Within r²SCAN, monoclinic CaGaF₅ (C2/c) is found to have a frequency ω of the strongest infrared-active mode of 581 cm⁻¹, an intensity of the strongest IR band of 435 km/mol, a total integrated IR intensity of 1880 km/mol and a maximum polar-mode LO frequency ω_LO of 681 cm⁻¹.

titanite-type CaGe2O5 (C2/c) (at 600 K) was studied in r²SCAN, where its lattice contribution to the thermal conductivity parallel to a equals 3.7 W/(m·K), its κ_lat (b axis) equals 3.5 W/(m·K) and its κ_lat (c axis) equals 3.6 W/(m·K).